First-principles data

InAl4Sb5 (Imm2) by derived from G₀W₀@r2SCAN => theoretical G0W0 bandgap mismatch relative to a target of 0.95 eV 0.74 eV